{"compound": "PbF3", "space_group": "Fm-3m", "system": "(001) surface, 4.5 Å film", "method": "HSE06", "conduction band minimum below the vacuum level [eV]": 4.73}
{"compound": "chalcopyrite SnMgSb2", "system": "(1 1 0) surface, d_slab = 4.6 Å", "method": "HISS", "conduction band minimum below the vacuum level [eV]": 4.17}
{"compound": "CoSr3C3N3", "space_group": "#176", "system": "(0001) surface, d_slab = 5.3 Å", "method": "r2SCAN", "conduction band minimum below the vacuum level [eV]": 1.63}
{"compound": "Ge2Si5C", "space_group": "Cm", "system": "(010) surface, 7.3 Å film", "method": "PBEsol", "conduction band minimum below the vacuum level [eV]": 4.42}